First-principles data

With HSEsol, we obtain for PdSc24Te11S24 in Pmmm a net moment of 0.00 μB/atom.